Computed values

At the PBEsol level, cubic Pb$_4$S$_3$Se in Pm$\bar{3}$m, No. 221 shows a Hill-averaged shear modulus G$_H$ of 31.38 GPa, a Hill-averaged Young's modulus of 79.75 GPa, a maximum zone-centre vibrational frequency of the computational cell of 112.0 1/cm, a mixing enthalpy with respect to Fm$\bar{3}$m PbSe and Fm$\bar{3}$m PbS of 10.27 meV atom⁻¹, a ν$_H$ of 0.271 and a polycrystalline P-wave velocity of 3.561 km/s.

According to PBEsol, tetragonal tin silicide (SnSi$_3$) in P$\bar{4}$m2, No. 115 ([100] axis strained uniaxially by -1.6%) has a Hill-averaged shear modulus G$_H$ of 47.01 GPa, a Hill-averaged Young's modulus of 117.7 GPa, an energy difference ΔE with respect to the unstrained lattice of 2.414 meV atom⁻¹, a stress along the uniaxial loading direction (positive for tension) of -2.139 GPa, a ν$_H$ of 0.252 and a polycrystalline P-wave velocity of 6.219 km/s.

At the PET-OMAD-S (machine-learned potential) level, Cu2TlS2 in I4/mmm shows a Hill-averaged shear modulus G$_H$ of 19.18 GPa, a Hill-averaged Young's modulus of 50.79 GPa, a c$_{11}$ of 89.24 GPa, a c$_{12}$ of 31.70 GPa, a c$_{13}$ of 34.95 GPa and a c$_{33}$ of 59.11 GPa.

At the PBEsol level, tetragonal B$_3$N$_2$P in I$\bar{4}$m2, No. 119 shows a Hill-averaged shear modulus G$_H$ of 252.8 GPa, a Hill-averaged Young's modulus of 580.1 GPa, a c$_{11}$ of 610.9 GPa, a c$_{12}$ of 52.66 GPa and a c$_{13}$ of 143.3 GPa.